First-principles data

## V_O with 2 Al on 2 neighbouring Hf sites near the m-HfO2(001)/a-SiO2 interface, m-HfO2 side of interface 1, defect-interface separation 0.2 Å
TASK results
remark: one site in one model; a nearby site is lower; a lower state of another sort isn't counted; the same calculation in HSE06 missed its lab check
+1/0 transition energy with respect to the valence-band top of monoclinic HfO2: 0.67 eV
0/-1 transition energy with respect to the valence-band top of monoclinic HfO2: 3.69 eV